Computed values

Q: What does r2SCAN+rVV10 give for cubic SiAs2?
A: The calculated electronic band gap is 0.00 eV.

Task: estimate the DFT (r2SCAN) result for Pd2CuGa6 (P-3m1).
Answer: calculated electronic band gap 0.00 eV

Task: estimate the hybrid DFT (HSE06) result for CsPaS3 (Pm-3m).
Answer: calculated electronic band gap 2.09 eV

Q: What does GW (G0W0@HSE06) give for Li2SrAs2 (I4/mmm) (start: HSE06)?
A: The calculated electronic band gap is 0.67 eV.

Task: estimate the hybrid DFT (HSE06) result for YTeI (Pmmn).
Answer: calculated electronic band gap 2.10 eV

Q: What does HSE06 with spin-orbit coupling give for Tl3NbSe4 (I-43m)?
A: The calculated electronic band gap is 2.25 eV.

Q: What does hybrid DFT (HSE06) give for TlGa2ClF6 (Pc)?
A: The calculated electronic band gap is 4.91 eV.

Task: estimate the DFT (r2SCAN) result for CrTe2 (Fd-3m).
Answer: calculated electronic band gap 0.00 eV

Q: What does DFT (r2SCAN) give for VPt2Zn (I4/mmm)?
A: The calculated electronic band gap is 0.00 eV.

Task: estimate the hybrid DFT (HSE06) result for MgGaO(PO4) (C2/m).
Answer: calculated electronic band gap 6.02 eV

Q: What does hybrid DFT (HSE06) give for KCa(OH)3 (R3c)?
A: The calculated electronic band gap is 5.28 eV.

Q: What does DFT (PBE) give for SnS2O7 (C2)?
A: The calculated electronic band gap is 4.30 eV.

Q: What does hybrid DFT (HSE06) give for CsHg4Cl5 (P4/nmm)?
A: The calculated electronic band gap is 2.46 eV.

Task: estimate the G0W0 with spin-orbit coupling result for wurtzite MgTe.
Answer: calculated electronic band gap 3.82 eV
In experiments on it, the band gap is 3.49 eV (β, wurtzite, direct).

Q: What does DFT (r2SCAN) give for CaPtGe (Pnma)?
A: The calculated electronic band gap is 0.00 eV.

Q: What does GW (G0W0@r2SCAN) give for GeP2 (Pbam) (start: r²SCAN)?
A: The calculated electronic band gap is 2.03 eV.